Computed values

DFT-HSE06 gives the (Cd_{Ga} + H_{i}) complex in zincblende GaP (charge -1, spin 1/2, about C3v symmetry, nucleus: P with 3 Ga at 2.32 to 2.33 Å and 1 Cd at 2.50 Å, 5.6 Å from the atom with the most spin, mean of 3 alike) (remark: this charge is never the stable one; the isotropic part lacks core polarization) a smallest-magnitude principal value of the ³¹P hyperfine tensor of 44.4 MHz, a middle principal phosphorus-31 HFC value by magnitude of 45.2 MHz and a largest-magnitude eigenvalue of A(³¹P) of 57.1 MHz.